Crystal  Case  Functional  Remark  Result
hydroxylated monoclinic ZrO2(-111), with 4.5 bridging OH per nm², carrying the product of O-H* + Mo(NMe2)4 → O-Mo(NMe2)3* + HNMe2  reaction Mo(NMe2)3* + H2 → MoH(NMe2)2* + HNMe2 (with further changes of bonds), A = 1.33 nm² per cell  r2SCAN+rVV10  the precursor's own reaction is doubtful  ZPE correction to the transition-state energy, relative to the separated reactants 0.16 eV
clean TiN(100)  reaction RuCpEt(CO)2 → RuC9H10O2* (in which its C bonds to the surface's N; RuCpEt(CO)2 = dicarbonyl(cyclopentadienyl)(ethyl)ruthenium), A = 1.16 nm² per cell  r2SCAN+rVV10  not checked against measurements  reaction energy with the products still adsorbed, referenced to the separated reactants -1.43 eV
a-Si2N2O surface with 1.7 NH2 nm⁻², 3.4 OH nm⁻² and 3.4 NH nm⁻²  reaction O-[C3H9Si]* + Ru(EtCp)2 → O-Ru(EtCp)* + [C3H9Si]EtCp (Ru(EtCp)2 = bis(ethylcyclopentadienyl)ruthenium) at a full inhibitor layer of (dimethylamino)trimethylsilane (bound by SiMe3(NMe2) + H* → SiC3H9* + C2H7N; 2.5 per nm²), less one molecule per cell,, A = 1.18 nm² per cell  optB88-vdW//r2SCAN+rVV10  not checked against measurements; its edge-sharing tetrahedra may be unusually reactive; one patch of a glass that a learned potential made; the slab has a lower form  reaction energy with the products still adsorbed, referenced to the separated reactants 2.64 eV; overall energy change of reaction from isolated reactants to isolated products 3.29 eV
amorphous MoO3 slab with a surface OH density of 4.1 per nm², modeling the native oxide on molybdenum  reaction O-H* + Ru(EtCp)2 → O-Ru(EtCp)* + EtCpH (Ru(EtCp)2 = bis(ethylcyclopentadienyl)ruthenium) at a full inhibitor layer of pyridine (bound by pyridine → C5H4N* + H*; 2.0 per nm²), less one molecule per cell,, A = 1.46 nm² per cell  optB88-vdW//r2SCAN+rVV10  not checked against measurements; a structure isn't fully relaxed; from a constrained structure, not a true saddle; one patch of a glass that a learned potential made  E_TS relative to the separated reactants -0.20 eV; activation barrier relative to the adsorbed state 0.97 eV; ΔE_TS = E_TS(with inhibitor) − E_TS(without inhibitor), best site on each surface 0.16 eV
amorphous Ta2O5 with 4.7×10¹⁴ OH/cm²  H2 adsorbed on a full inhibitor layer of ethanol (bound by EtOH + OH* → C2H5O* + H2O; 4.7 per nm²), A = 1.27 nm² per cell  transition-state theory on ωB97M-V//r2SCAN+rVV10  r2SCAN+rVV10 missed its lab check on layers' densities and losses; one patch of a glass that a learned potential made; the slab has a lower form  Arrhenius activation energy of molecular desorption at 250 °C 0.02 eV; base-10 logarithm of the rate constant for desorption of the intact molecule in s⁻¹ at 150 °C 12.5; base-10 logarithm of the rate constant for desorption of the intact molecule in s⁻¹ at 250 °C 12.5; base-10 logarithm of the rate constant for desorption of the intact molecule in s⁻¹ at 350 °C 12.6; base-10 logarithm of the rate constant for desorption of the intact molecule in s⁻¹ at 450 °C 12.5
amorphous HfO2 with 6.7×10¹⁴ OH/cm²  butylsilane adsorbed, A = 1.19 nm² per cell  r2SCAN+rVV10  one patch of a glass that a learned potential made  adsorption-induced dipole moment per cell, positive if its positive end points away from the surface 0.06 e Å; ZPE correction to E_ads 0.03 eV; harmonic-limit adsorption entropy at 250 °C, 1 bar -174 J/(mol K)
hexagonal La2O3(0001) surface with a hydroxyl density of 10.0 OH/nm²  reaction O-H* + Hf(NMe2)4 → O-Hf(NMe2)3* + HNMe2 (Hf(NMe2)4 = tetrakis(dimethylamido)hafnium) at a full inhibitor layer of aniline (bound by aniline + OH* → C6H6N* + H2O; 3.3 per nm²), less one molecule per cell,, A = 1.20 nm² per cell  rev-vdW-DF2//r2SCAN+rVV10  not checked against measurements; the slab has a lower form; the surface has many forms, and lower ones may exist  E_TS relative to the separated reactants 0.49 eV; activation barrier relative to the adsorbed state 1.28 eV; ΔE_TS = E_TS(with inhibitor) − E_TS(without inhibitor), best site on each surface 1.78 eV; reaction energy with the products still adsorbed, referenced to the separated reactants -0.46 eV; overall energy change of reaction from isolated reactants to isolated products -0.72 eV
chlorine-passivated Si0.5Ge0.5(100)-(2×1) surface with a single Cl on every dimer atom  (tert-butyl)phosphine adsorbed, A = 1.22 nm² per cell  r2SCAN+rVV10  not checked against measurements; a lower, reacted state exists; one random arrangement of the alloy  molecular adsorption energy (negative if bound) -0.35 eV
amorphous Al2O3 with 7.2×10¹⁴ OH/cm²  H2 adsorbed on a full inhibitor layer of trimethoxy(phenyl)silane (bound by SiPh(OMe)3 + H* → SiC8H11O2* + CH4O; 1.8 per nm²), 1.11 nm² periodic slab, gas held at 10 Pa  transition-state theory on ωB97M-V//r2SCAN+rVV10  r2SCAN+rVV10 missed its lab check on layers' densities and losses; one patch of a glass that a learned potential made; the slab has a lower form  log10(θ) at adsorption-desorption equilibrium for the intact molecule, 250 °C, reactions ignored -8.2
amorphous SiO2 with 4.1×10¹⁴ OH/cm²  tris(methylcyclopentadienyl)yttrium adsorbed, A = 1.45 nm² per cell  transition-state theory on HSE06-D3(BJ)//r2SCAN+rVV10  not checked against measurements; one patch of a glass that a learned potential made; the slab has a lower form  Arrhenius activation energy of molecular desorption at 250 °C 1.30 eV; base-10 logarithm of the rate constant for desorption of the intact molecule in s⁻¹ at 150 °C 3.9; base-10 logarithm of the rate constant for desorption of the intact molecule in s⁻¹ at 250 °C 6.9; base-10 logarithm of the rate constant for desorption of the intact molecule in s⁻¹ at 350 °C 8.9; base-10 logarithm of the rate constant for desorption of the intact molecule in s⁻¹ at 450 °C 10.3
bare (110) face of tungsten  reaction C6H5S* + H2O → PhSH + OH* at a full inhibitor layer of benzenethiol (bound by PhSH → C6H5S* + ½ H2; 2.0 per nm²), 1.48 nm² periodic slab, gas held at 10 Pa  transition-state theory on rev-vdW-DF2//r2SCAN+rVV10  r2SCAN+rVV10 missed its lab check on layers' densities and losses  Arrhenius activation energy at 250 °C, relative to the adsorbed state 0.83 eV; common logarithm of the forward reaction rate coefficient (per second, from the adsorbed state) at 250 °C 3.3; log10(k_−1/s⁻¹) for the reverse step at 250 °C 11.9; activation energy from the local Arrhenius slope for gaseous product desorption at 250 °C 2.81 eV; common logarithm of k_des in s⁻¹ for the volatile product at 250 °C -7.2; lg of the reactive collision probability at the surface at 250 °C -28.8
amorphous Si3N4 surface with 4.3 NH2 nm⁻² and 4.3 NH nm⁻²  reaction N-H* + Ru(tmm)(CO)3 → N-Ru(CO)3(tmm·H)* (Ru(tmm)(CO)3 = tricarbonyl(trimethylenemethane)ruthenium) at a full inhibitor layer of octylphosphonic acid (bound by OctPO3H2 + NH2* → PC8H18O3* + NH3; 4.3 per nm²), less one molecule per cell,, 1.16 nm² periodic slab, gas held at 10 Pa  transition-state theory on rev-vdW-DF2//r2SCAN+rVV10  not checked against measurements; a lower path may exist; energies may be too low, as the slab itself rearranged; from a constrained structure, not a true saddle; its edge-sharing tetrahedra may be unusually reactive; one patch of a glass that a learned potential made; the reference layer relaxed to a lower form; the slab has a lower form; with estimated vibrations  common logarithm of the forward reaction rate coefficient (per second, from the adsorbed state) at 250 °C -43.7
bare Cu(111)  reaction [C6H6N]* + HfCp(OMe)3 → OMe* + [C6H6N]Hf(C5H5)(OMe)2 (HfCp(OMe)3 = (cyclopentadienyl)trimethoxohafnium) at a full inhibitor layer of aniline (bound by aniline → C6H6N* + ½ H2; 5.4 per nm²), 1.48 nm² cell  r2SCAN+rVV10  not checked against measurements; a surface atom is drawn up, over an unknown barrier  overall energy change of reaction from isolated reactants to isolated products 2.43 eV
bare (0001) face of ruthenium  reaction Al(iBu)3 → Al(iBu)2* + iBu* (Al(iBu)3 = triisobutylaluminium) at a full inhibitor layer of (dimethylamino)trimethylsilane (bound by SiMe3(NMe2) → SiC5H14N* + ½ H2; 1.9 per nm²), less one molecule per cell,, A = 1.57 nm² per cell  r2SCAN+rVV10  not checked against measurements  reaction energy with the products still adsorbed, referenced to the separated reactants -2.86 eV
Cu2O(100) with a bridging OH density of 5.6 nm⁻², as a model of the native oxide on Cu  reaction Ru(cymene)(chd) → C16H21Ru* + H* (by C-H scission, and then H2O leaves to the gas, taking the surface's OH with it; Ru(cymene)(chd) = (1,3-cyclohexadiene)(p-cymene)ruthenium), 1.43 nm² periodic slab, gas held at 10 Pa  transition-state theory on optB88-vdW//r2SCAN+rVV10  r2SCAN+rVV10 missed its lab check on sticking probabilities; a lower path may exist  log10(k_−1/s⁻¹) for the reverse step at 250 °C 12.1; lg of the reactive collision probability at the surface at 250 °C -7.9
bare (111) face of iridium  reaction MoCl5 → MoCl4* + Cl* at a full inhibitor layer of (dimethylamino)trimethylsilane (bound by SiMe3(NMe2) → SiC5H14N* + ½ H2; 1.9 per nm²), less one molecule per cell,, 1.59 nm² periodic slab, gas held at 10 Pa  transition-state theory on rev-vdW-DF2//r2SCAN+rVV10  not checked against measurements; the product can fall back, so it assumes a further step that takes 1 s; with estimated vibrations  log10(net TOF / s⁻¹) at 250 °C, without competing reactions 0.7; log10(net TOF / s⁻¹) at 400 °C, without competing reactions 0.7; log10(net TOF / s⁻¹) at 550 °C, without competing reactions 0.7